## hydroxylated monoclinic HfO2(-111), with 2.3 terminal OH and 2.3 bridging OH per nm², F atom (bonded to S; 2.4 Å above the adsorbate-free surface's top heavy atom; one of 2 alike) of intact adsorbed SF4, coverage 0.76 per nm²
r2SCAN on r2SCAN+rVV10 geometries results
remark: partly dissociated, with a bond stretched by over 18%; at best metastable, as a reacted form is lower
initial-state Bader charge of F (no core hole): -0.67 e
final-state partial charge on F from Bader analysis, including the charge of the core hole: 0.04 e
Bader electrons gained by the adsorbate upon core-hole creation (overestimates the charge transfer): 0.22
spread of the F 1s initial-state shifts across like atoms (highest minus lowest): 0.45 eV